Calculated properties

With PBEsol+D3, we obtain for Li4AgCl5 [R-3m] a lowest optical-branch frequency at the BZ center (negative for an imaginary mode) of 54.82 cm^-1. Calculations on ordered KLi2P0.5Sb0.5 [Pmm2] with PET-MAD-S 1.6 (machine-learned potential) yield a lowest optical-branch frequency at the BZ center (negative for an imaginary mode) of 73.89 cm^-1. With DFT (LDA), we obtain for Zn2As3Br [C2/c] a lowest optical-branch frequency at the BZ center (negative for an imaginary mode) of 45.38 cm^-1. With DFT-r2SCAN, we obtain for Al5N3PAs [Imm2] a lowest optical-branch frequency at the BZ center (negative for an imaginary mode) of 88.30 cm^-1. With PET-OMAD-S (machine-learned potential), we obtain for ordered Mg0.25Cd0.25Hg0.5S [I-42m] a lowest optical-branch frequency at the BZ center (negative for an imaginary mode) of 27.65 cm^-1. With DFT-r2SCAN, we obtain for delafossite silver aluminate [R-3m] (+3% shear strain between [0001] and [11-20]) a lowest optical-branch frequency at the BZ center (negative for an imaginary mode) of 95.02 cm^-1, an average high-frequency dielectric constant of 5.305 and a directionally averaged long-wavelength refractive index of 2.303. Calculations on Cd2PbO4 [C2/m] with MACE-MPA-0+D3(BJ) (machine-learned potential) yield a lowest optical-branch frequency at the BZ center (negative for an imaginary mode) of 52.25 cm^-1. Calculations on Al2SiTe [I-42d] with DFT-r2SCAN yield a lowest optical-branch frequency at the BZ center (negative for an imaginary mode) of 81.09 cm^-1.